With HSE, we obtain for Cu1 P3 Si2 (space group Cc) a magnetic moment of 0.00 μB/atom.
With GGA-PBEsol, we obtain for In2 Mg3 S6 (space group R3) a magnetic moment of 0.00 μB/atom.
Calculations on silver thioarsenate (space group Pmn2_1) with r2SCAN+rVV10 yield a magnetic moment of 0.00 μB/atom.
Calculations on BiMg2O2(PO4) (space group Pnma) with r²SCAN yield a magnetic moment of 0.00 μB/atom.
With r2SCAN+rVV10, we obtain for Mo1 O6 Te1 Zn1 (space group P2_12_12) a magnetic moment of 0.00 μB/atom.
Calculations on As2 Ba2 Mg1 (space group Ibam) with r2SCAN+rVV10 yield a magnetic moment of 0.00 μB/atom.
With r²SCAN, we obtain for In1 Sc2 Sn3 (space group I4_1/amd) a magnetic moment of 0.00 μB/atom.
With r2SCAN+rVV10, we obtain for zavaritskite (bismuth oxyfluoride) a magnetic moment of 0.00 μB/atom.
Calculations on rocksalt tin arsenide (space group Fm-3m) with GGA-PBEsol yield a magnetic moment of 0.00 μB/atom.
Calculations on ThTi2O6 (space group C2/m) with r²SCAN yield a magnetic moment of 0.00 μB/atom.
Calculations on Cu1 Li1 Te3 Zr1 (space group Pnma) with B3LYP yield a magnetic moment of 0.00 μB/atom.
With r²SCAN, we obtain for zirconium carbosulfide (space group R-3m) a magnetic moment of 0.00 μB/atom.
Calculations on Cl1 S1 Y1 (space group Pmmn) with r2SCAN+rVV10 yield a magnetic moment of 0.00 μB/atom.
Calculations on La2 P1 Si1 (space group Cmcm) with r²SCAN yield a magnetic moment of 0.00 μB/atom.
With r²SCAN, we obtain for Ba2FeO4 (space group P21/c) a magnetic moment of 0.00 μB/atom.
With r²SCAN, we obtain for Al12 Mg16 Tm1 (space group I-43m) (remark: 4f moments left out) a magnetic moment of 0.00 μB/atom.